Relaxed structures from a DFT study of C on P's site at the In core of the 30° Shockley partial in InP (F-43m)

They can include metastable forms and reference structures, such as a clean host or a free molecule. Learned potentials proposed many of the starting structures, and made any amorphous part.

The defect in the dipole's cell (CIn288P287, charge -1), relaxed in r2SCAN:
576
Lattice="22.3452 -20.4671 0.9988 21.172 20.4671 -0.9253 0 0 16.707" pbc="T T T"
P 13.004 9.794 -0.406
In 27.548 7.205 -0.251
P 27.512 9.767 -0.255
In 15.434 10.633 -0.275
In 29.907 10.634 -0.337
P 25.151 6.337 -0.186
P 17.897 6.386 -0.228
In 20.32 7.22 -0.191
P 20.286 9.778 -0.207
In 22.701 10.62 -0.203
P 15.464 13.194 -0.247
P 22.7 13.179 -0.162
In 17.888 14.042 -0.17
In 25.105 14.032 -0.197
P 22.824 2.958 -0.101
In 25.248 3.767 -0.096
P 17.961 16.6 -0.073
P 25.13 16.589 -0.112
In 20.384 17.467 -0.053
In 15.866 0.442 0.033
P 13.526 -0.479 0.14
P 27.765 -0.421 0.067
In 22.996 0.405 0.06
In 28.008 -2.959 0.235
In 13.551 -3.035 0.294
P 30.514 -7.201 0.405
P 32.965 -3.732 0.371
In 11.177 -6.572 0.487
In 32.939 -6.308 0.485
P 11.228 -4.054 0.496
P 8.737 -7.288 0.623
In 6.347 -3.007 0.741
In 35.402 -2.921 0.855
P 6.394 -0.442 0.875
In 4.06 0.471 0.997
P 42.956 -0.441 1.105
In 40.556 0.422 1.175
P 4.408 3.006 1.248
P 35.582 -0.388 1.287
In 6.86 3.839 1.306
P 6.921 6.396 1.421
In 35.912 3.879 1.525
P 9.979 -0.637 1.632
P 35.965 6.432 1.562
In 9.359 7.219 1.616
P 11.894 2.925 1.718
P 33.51 3.121 1.694
In 31.14 7.272 1.708
P 31.129 9.824 1.734
In 11.793 10.683 1.664
In 14.307 3.828 1.843
P 14.245 6.385 1.763
P 28.759 6.373 1.829
P 16.654 9.787 1.824
In 26.312 10.62 1.84
In 28.806 3.805 1.907
P 21.528 6.37 1.904
In 16.673 7.228 1.851
In 23.944 7.209 1.892
P 23.905 9.77 1.882
In 19.076 10.63 1.881
P 19.091 13.189 1.921
P 26.305 13.179 1.877
In 21.507 14.04 1.937
P 31.2 -0.438 2.021
P 26.444 2.87 1.984
P 19.189 2.974 1.954
In 21.611 3.811 1.976
P 21.566 16.599 2.031
In 23.976 17.467 2.003
P 24.253 -0.43 2.14
In 12.248 0.413 2.143
In 19.36 0.423 2.133
P 16.953 -0.426 2.184
P 19.527 -17.484 2.303
In 21.932 -16.618 2.254
P 22.006 -14.059 2.338
In 24.42 -13.202 2.343
In 22 -6.386 2.34
P 21.927 -3.835 2.259
In 17.105 -2.981 2.298
In 24.339 -2.977 2.279
In 17.194 -13.196 2.401
P 17.201 -10.641 2.429
P 24.446 -10.644 2.372
In 19.61 -9.792 2.377
In 26.865 -9.788 2.417
P 19.586 -7.237 2.358
P 26.854 -7.232 2.383
In 14.753 -6.407 2.449
P 14.709 -3.848 2.409
P 29.196 -3.783 2.389
In 31.621 -2.929 2.384
In 26.742 0.282 2.363
In 33.453 0.657 2.351
In 29.261 -6.336 2.474
In 9.964 -3.103 2.479
P 31.724 -10.674 2.561
In 12.372 -9.826 2.57
P 12.357 -7.273 2.611
P 34.158 -7.211 2.6
In 7.533 -6.439 2.719
In 36.592 -6.393 2.828
P 7.56 -3.885 2.778
In 7.827 0.432 2.804
P 36.65 -3.835 2.924
In 39.095 -3.007 3.021
P 2.974 -0.439 3.104
P 39.346 -0.456 3.242
In 0.583 0.435 3.164
In 36.944 0.372 3.358
P 8.136 2.933 3.378
P 37.092 2.957 3.577
In 10.594 3.732 3.745
P 10.584 6.316 3.727
In 34.759 7.252 3.668
In 32.34 3.948 3.811
P 32.334 6.488 3.798
In 13.002 7.219 3.833
P 13.004 9.792 3.771
In 29.925 10.652 3.833
In 27.556 7.228 3.916
P 27.524 9.788 3.919
In 15.431 10.64 3.902
P 15.452 13.203 3.929
P 30.009 2.909 3.964
P 15.529 2.971 3.97
In 17.961 3.815 4.027
In 25.248 3.803 4.029
P 17.89 6.373 3.951
P 25.154 6.366 3.976
In 20.314 7.217 3.986
P 20.287 9.777 3.97
In 22.704 10.624 3.975
P 22.716 13.187 4.014
In 17.878 14.042 4.011
In 25.124 14.047 3.98
In 29.847 0.289 4.115
P 22.831 2.96 4.063
P 17.941 16.6 4.114
P 25.191 16.612 4.063
In 20.361 17.462 4.128
P 20.591 -0.437 4.207
C 27.764 -0.446 4.203
In 15.669 0.426 4.236
In 22.998 0.398 4.192
P 23.131 -17.474 4.339
In 25.55 -16.607 4.343
In 20.723 -2.988 4.344
In 18.31 -16.63 4.4
P 25.629 -14.051 4.435
In 20.796 -13.202 4.432
P 23.228 -7.22 4.433
In 18.378 -6.395 4.449
P 18.318 -3.841 4.379
P 25.6 -3.79 4.368
In 27.945 -2.657 4.369
P 13.226 -0.434 4.369
P 18.389 -14.065 4.476
In 28.053 -13.198 4.501
P 20.82 -10.641 4.463
P 28.091 -10.637 4.515
In 15.996 -9.806 4.528
In 23.234 -9.778 4.456
P 15.975 -7.252 4.52
In 25.65 -6.342 4.458
P 32.974 -3.716 4.54
In 13.478 -2.986 4.476
P 13.598 -10.667 4.624
In 30.515 -9.773 4.627
P 30.526 -7.203 4.564
In 11.115 -6.362 4.673
In 32.945 -6.293 4.657
P 11.059 -3.768 4.69
P 8.733 -7.259 4.798
In 6.434 -2.999 4.909
In 35.435 -2.965 5.024
P 6.739 -0.438 4.999
In 4.293 0.43 5.138
In 33.524 0.639 5.139
P 42.876 -0.443 5.293
In 40.482 0.426 5.371
P 4.446 2.985 5.414
P 35.796 -0.464 5.489
In 6.884 3.823 5.464
P 6.933 6.385 5.583
In 35.935 3.885 5.68
P 35.972 6.437 5.744
In 9.363 7.219 5.784
In 11.793 10.685 5.838
P 11.842 2.89 5.926
P 33.551 3.094 5.867
P 14.231 6.362 5.944
In 31.136 7.287 5.901
P 31.127 9.835 5.913
In 26.705 0.302 5.994
In 14.277 3.798 6.033
In 28.803 3.819 6.012
P 28.756 6.384 5.999
In 16.661 7.217 6.026
P 16.649 9.778 5.997
In 26.311 10.614 6.016
P 31.388 -0.388 6.137
P 26.435 2.897 6.099
P 19.197 2.974 6.126
In 21.617 3.811 6.135
P 21.531 6.37 6.078
In 23.947 7.205 6.065
P 23.905 9.766 6.06
In 19.073 10.624 6.056
P 19.094 13.184 6.092
P 26.299 13.172 6.06
In 21.509 14.039 6.108
P 21.573 16.6 6.195
In 23.982 17.476 6.16
P 16.975 -0.435 6.282
P 24.233 -0.427 6.275
In 19.376 0.423 6.268
In 21.918 -16.614 6.431
P 21.93 -3.833 6.445
In 24.343 -2.973 6.43
P 19.51 -17.482 6.478
P 22 -14.055 6.514
In 24.413 -13.191 6.519
P 24.448 -10.634 6.546
P 19.586 -7.235 6.541
In 22 -6.385 6.516
P 14.711 -3.857 6.535
P 29.216 -3.757 6.457
In 17.105 -2.988 6.454
In 17.201 -13.193 6.576
P 17.203 -10.637 6.613
In 19.611 -9.79 6.556
In 26.869 -9.777 6.592
P 26.866 -7.22 6.554
In 14.759 -6.413 6.606
In 29.275 -6.313 6.611
In 31.643 -2.895 6.562
In 12.107 0.405 6.565
P 31.726 -10.675 6.732
In 12.373 -9.83 6.704
P 12.36 -7.279 6.7
P 34.156 -7.21 6.774
In 7.527 -6.454 6.907
In 9.928 -3.102 6.919
In 36.589 -6.397 7.018
P 7.528 -3.905 7
P 36.64 -3.84 7.127
In 39.078 -2.994 7.208
P 3.004 -0.427 7.191
In 7.684 0.449 7.233
In 0.605 0.436 7.279
P 39.3 -0.441 7.462
In 36.901 0.448 7.601
P 8.091 2.969 7.581
P 9.935 -0.627 7.744
P 37.093 3.004 7.763
In 34.757 7.276 7.843
In 10.563 3.751 7.942
P 10.575 6.33 7.906
P 13.004 9.795 7.947
In 32.352 3.895 7.955
P 32.35 6.454 7.964
In 12.998 7.223 8.01
In 29.907 10.635 8.013
P 15.559 2.977 8.142
P 29.99 2.994 8.121
P 25.152 6.338 8.147
P 17.897 6.387 8.126
In 27.549 7.206 8.095
P 20.286 9.778 8.148
P 27.513 9.767 8.098
In 15.434 10.633 8.079
P 15.464 13.194 8.105
In 30.156 0.437 8.201
P 22.823 2.96 8.237
In 17.977 3.834 8.196
In 25.248 3.767 8.181
In 20.32 7.221 8.16
In 22.702 10.619 8.152
P 22.7 13.179 8.193
In 17.889 14.042 8.183
In 25.105 14.032 8.157
P 25.13 16.589 8.242
P 27.761 -0.433 8.273
In 22.994 0.406 8.341
P 17.962 16.6 8.278
In 20.385 17.467 8.3
P 20.569 -0.428 8.383
In 15.866 0.442 8.388
P 23.137 -17.474 8.503
In 25.559 -16.61 8.5
P 25.582 -3.827 8.537
In 20.711 -2.98 8.518
P 13.526 -0.478 8.495
In 18.322 -16.622 8.584
P 25.632 -14.053 8.599
In 20.797 -13.204 8.611
P 20.819 -10.646 8.64
In 23.233 -9.791 8.634
P 23.218 -7.236 8.609
In 18.368 -6.387 8.626
In 25.636 -6.376 8.631
P 18.3 -3.83 8.558
In 13.551 -3.035 8.648
In 28.012 -2.961 8.558
P 18.391 -14.06 8.655
In 28.06 -13.21 8.666
P 28.09 -10.646 8.686
In 15.985 -9.796 8.706
P 15.958 -7.237 8.701
P 30.516 -7.201 8.723
P 32.967 -3.732 8.713
P 13.575 -10.631 8.802
In 30.512 -9.774 8.795
In 11.177 -6.571 8.84
In 32.94 -6.307 8.832
P 11.228 -4.053 8.85
P 8.737 -7.287 8.976
In 6.346 -3.006 9.094
In 35.404 -2.926 9.203
P 6.394 -0.441 9.228
In 4.059 0.471 9.35
P 42.959 -0.441 9.456
In 40.561 0.422 9.521
P 35.614 -0.395 9.639
P 4.407 3.006 9.601
In 6.859 3.84 9.659
P 6.921 6.396 9.773
In 35.92 3.882 9.874
P 35.968 6.436 9.915
P 9.979 -0.636 9.989
P 33.517 3.128 10.045
In 9.358 7.22 9.967
In 11.792 10.682 10.016
P 11.895 2.925 10.073
P 14.245 6.386 10.117
In 31.144 7.281 10.058
P 31.13 9.831 10.086
In 14.308 3.828 10.198
In 28.829 3.815 10.236
P 28.762 6.381 10.181
In 16.673 7.228 10.206
In 23.95 7.198 10.237
P 16.654 9.786 10.178
P 23.908 9.761 10.234
In 19.076 10.629 10.235
In 26.313 10.618 10.193
P 26.305 13.178 10.231
P 31.256 -0.448 10.329
P 19.193 2.973 10.304
P 26.431 2.958 10.305
In 21.612 3.811 10.316
P 21.53 6.369 10.255
P 19.091 13.189 10.275
In 21.507 14.038 10.292
In 26.589 0.401 10.384
P 21.565 16.599 10.386
In 23.975 17.467 10.357
P 16.962 -0.425 10.535
P 24.183 -0.443 10.457
In 12.249 0.413 10.499
In 19.371 0.423 10.477
In 21.932 -16.619 10.606
P 21.933 -3.835 10.612
In 24.352 -2.993 10.61
P 19.527 -17.484 10.654
P 22.005 -14.061 10.69
In 24.42 -13.206 10.695
P 24.445 -10.648 10.724
In 19.61 -9.792 10.729
P 19.585 -7.237 10.711
P 26.855 -7.241 10.732
In 21.998 -6.388 10.69
P 29.227 -3.829 10.697
In 17.108 -2.979 10.651
In 31.646 -2.944 10.741
In 33.499 0.661 10.69
In 17.197 -13.195 10.753
P 17.202 -10.639 10.782
In 26.865 -9.797 10.767
In 14.754 -6.404 10.802
In 29.277 -6.382 10.805
P 14.711 -3.846 10.762
In 9.964 -3.103 10.833
P 31.722 -10.672 10.907
In 12.374 -9.823 10.922
P 34.158 -7.212 10.949
P 12.358 -7.27 10.964
In 7.533 -6.439 11.072
P 7.56 -3.886 11.132
In 36.593 -6.396 11.181
In 7.826 0.432 11.159
P 36.654 -3.837 11.274
In 39.1 -3.009 11.373
P 2.973 -0.439 11.457
In 0.582 0.435 11.518
P 39.367 -0.46 11.594
In 36.974 0.373 11.708
P 8.135 2.934 11.732
P 37.095 2.958 11.929
In 34.771 7.264 12.021
In 10.593 3.734 12.098
P 10.582 6.319 12.081
P 13.002 9.792 12.125
In 32.374 3.981 12.163
P 32.343 6.513 12.151
In 13.001 7.219 12.187
In 29.925 10.653 12.187
P 15.533 2.971 12.323
P 30.032 2.965 12.319
P 17.893 6.371 12.305
P 25.156 6.365 12.332
In 20.317 7.214 12.34
In 27.559 7.226 12.272
P 20.289 9.774 12.324
P 27.524 9.787 12.273
In 15.429 10.64 12.256
In 22.708 10.616 12.328
P 15.451 13.202 12.284
In 25.124 14.046 12.333
P 22.821 2.965 12.417
In 17.966 3.813 12.38
In 25.23 3.804 12.392
P 22.717 13.181 12.368
In 17.877 14.041 12.365
P 25.19 16.611 12.416
In 22.993 0.412 12.543
In 30.114 0.382 12.462
P 17.94 16.599 12.469
In 20.361 17.462 12.483
P 20.592 -0.438 12.56
P 27.721 -0.444 12.553
In 15.678 0.426 12.589
P 23.129 -17.474 12.693
In 25.549 -16.609 12.696
P 18.322 -3.839 12.732
P 25.564 -3.843 12.726
In 20.728 -2.989 12.697
P 13.232 -0.432 12.723
In 18.313 -16.631 12.753
P 18.388 -14.066 12.829
P 25.628 -14.053 12.788
In 20.795 -13.208 12.785
P 20.813 -10.648 12.817
In 23.227 -9.796 12.809
P 23.209 -7.24 12.787
In 18.38 -6.393 12.802
In 25.63 -6.395 12.812
In 13.479 -2.985 12.829
In 27.984 -2.983 12.763
In 28.052 -13.201 12.854
P 28.089 -10.641 12.869
In 16.001 -9.801 12.881
P 15.976 -7.248 12.873
P 30.528 -7.215 12.917
P 32.986 -3.725 12.893
P 13.602 -10.658 12.978
In 30.517 -9.785 12.98
In 11.115 -6.361 13.027
In 32.948 -6.306 13.011
P 11.06 -3.767 13.044
P 8.733 -7.258 13.152
In 6.434 -3 13.263
In 35.449 -2.969 13.376
P 6.738 -0.438 13.353
In 4.291 0.429 13.493
In 33.585 0.651 13.488
P 42.878 -0.444 13.649
In 40.485 0.426 13.731
P 35.836 -0.472 13.841
P 4.445 2.984 13.768
In 6.883 3.823 13.818
P 6.932 6.385 13.938
In 35.947 3.89 14.036
P 35.976 6.441 14.098
In 9.362 7.22 14.14
P 33.561 3.104 14.221
In 11.791 10.683 14.193
P 11.843 2.89 14.278
P 14.231 6.362 14.297
In 31.136 7.291 14.258
P 31.127 9.838 14.268
In 14.279 3.797 14.385
In 28.816 3.819 14.393
P 21.533 6.367 14.434
P 28.756 6.384 14.356
In 16.661 7.216 14.379
In 23.951 7.196 14.429
P 16.649 9.777 14.35
P 23.907 9.759 14.416
In 19.073 10.623 14.409
In 26.311 10.612 14.371
P 19.093 13.183 14.446
P 26.299 13.17 14.414
P 31.463 -0.377 14.54
P 19.2 2.972 14.483
P 26.421 2.958 14.491
In 21.619 3.81 14.504
In 21.509 14.038 14.46
P 21.573 16.599 14.549
In 23.982 17.476 14.513
P 16.984 -0.434 14.638
In 19.388 0.422 14.632
P 24.156 -0.448 14.661
In 26.553 0.402 14.669
P 19.51 -17.482 14.833
In 21.918 -16.616 14.786
P 21.928 -3.838 14.801
In 17.106 -2.988 14.808
In 24.346 -2.996 14.809
P 21.999 -14.058 14.868
In 17.204 -13.191 14.931
In 24.413 -13.195 14.874
P 24.446 -10.639 14.901
In 19.611 -9.792 14.911
In 26.868 -9.788 14.949
P 19.582 -7.236 14.896
P 26.864 -7.23 14.913
In 21.995 -6.391 14.874
P 14.712 -3.856 14.888
P 29.254 -3.808 14.876
In 31.675 -2.901 14.92
In 12.109 0.405 14.917
P 17.203 -10.636 14.967
In 14.759 -6.412 14.96
In 29.288 -6.365 14.988
P 31.723 -10.673 15.092
In 12.374 -9.829 15.059
P 12.361 -7.278 15.054
P 34.154 -7.212 15.132
In 7.527 -6.455 15.262
In 9.928 -3.102 15.273
In 36.588 -6.398 15.373
P 7.528 -3.906 15.354
P 36.639 -3.842 15.486
P 3.003 -0.427 15.546
In 39.078 -2.994 15.564
In 0.605 0.436 15.636
In 7.683 0.449 15.586
P 39.3 -0.441 15.821
P 8.091 2.969 15.934
In 36.901 0.448 15.971
P 9.935 -0.627 16.097
P 37.094 3.005 16.122
In 34.756 7.275 16.198
In 10.563 3.751 16.295
In 32.351 3.893 16.313
P 10.574 6.33 16.26
P 32.349 6.452 16.318
In 12.998 7.223 16.363
P 15.559 2.976 16.495
P 29.99 2.992 16.493
In 30.16 0.434 16.579
In 17.977 3.834 16.552
P 20.57 -0.428 16.756
P 23.137 -17.474 16.859
In 18.323 -16.622 16.941
In 25.559 -16.61 16.855
P 18.298 -3.831 16.912
P 25.58 -3.828 16.91
In 20.708 -2.981 16.876
P 18.391 -14.061 17.01
P 25.632 -14.053 16.955
In 20.797 -13.205 16.966
In 28.06 -13.211 17.022
P 20.819 -10.646 16.995
P 28.09 -10.647 17.045
In 23.232 -9.792 16.989
P 23.217 -7.237 16.964
In 18.367 -6.388 16.983
In 25.634 -6.377 16.989
In 15.984 -9.796 17.06
P 15.957 -7.238 17.055
P 13.574 -10.632 17.156
In 30.512 -9.775 17.162
